DFT results

When Pb2NiTeO6 [R-3] is calculated with r2SCAN+U, the density is 9.09 g/cm³.